Simulation summary

We ran HSE06 on β-Ga<sub>2</sub>Se<sub>3</sub> (space group Cc) and found that its calculated minimum direct band gap is 2.10 eV, its calculated E<sub>g</sub>^SOC is 2.03 eV, its ρ is 4.90 g cm⁻³ and its E<sub>compound</sub> − E<sub>competing</sub> phases is -16 meV/atom. In experiments on it, the band gap is 1.98 eV (β, 300 K, electrical) and the band gap is 1.96 eV (β, 300 K, indirect, electroabsorption).
We ran r²SCAN on Bi1 Ir2 Sb1 Se2 (space group P2<sub>1</sub>, No. 4) and found that its average volume per atom is 21 Å^3/atom.
When GeSi<sub>2</sub>H<sub>4</sub> (space group P2<sub>1</sub>/c) is calculated with HSE06, the calculated minimum direct band gap is 2.65 eV.
When HfPt<sub>2</sub>Be<sub>8</sub> (space group R3m) is calculated with PBEsol, the modulus of rigidity (G) is 118 GPa and the modulus of elasticity is 282 GPa.
We ran r²SCAN+rVV10 on V2O5 (space group P4/n) and found that its magnetic moment per atom is 0.0 μB per atom.
We ran B3LYP on NaLiMgAlBTe5 (space group C2221) and found that its E<sub>form</sub> is -0.7 eV/atom.
When TiSeS (space group R3m) is calculated with r²SCAN+rVV10, the modulus of rigidity (G) is 31 GPa and the modulus of elasticity is 77 GPa.
When RhSbTe (space group P2<sub>1</sub>3) is calculated with r²SCAN, the compression modulus is 113 GPa.
When ordered Hg<sub>0.75</sub>Zn<sub>0.25</sub>Au<sub>2</sub>O<sub>4</sub> (space group C2) is calculated with r²SCAN+rVV10, the magnetic moment per atom is 0.0 μB per atom.
When Sc<sub>2</sub>TiN<sub>2</sub> (space group P-3m1) is calculated with r²SCAN+D4, the average volume per atom is 13 Å^3/atom.
When Ga<sub>2</sub>Te<sub>5</sub> (space group I4/m) is calculated with r²SCAN+rVV10, the calculated E<sub>P</sub> at the smallest direct gap is 1.12 eV.
When CaO<sub>2</sub> (space group Cmce) is calculated with rev-vdW-DF2, the average volume per atom is 13 Å^3/atom.